First-principles data

AM05 gives GeSn2N4 (space group P21/m) (-2% uniaxial strain along [001]) (remark: doubtful) a reciprocal of the direction-averaged inverse hole effective mass of 7.045 m₀.